Simulation summary

Crystal  Case  Theory  Remark  Core-level C 1s binding-energy shift (relative to C bonded to 2 C in gaseous hexyne) [eV]  Initial-state part of the C 1s shift (relative to C bonded to 2 C in gaseous hexyne) [eV]  Final-state (screening) part of the C 1s shift (relative to C bonded to 2 C in gaseous hexyne) [eV]
a-HfO₂ (6.7 OH/nm²)  C atom (in a molecule with no bond to the surface; bonded to 2 C; one of 2 alike) of intact adsorbed 3-hexyne, at a coverage of 0.84/nm²  r2SCAN ΔSCF on r2SCAN+rVV10 geometries  not checked against measurements; one small patch, and a learned potential made the glass  -0.68  0.59  -1.27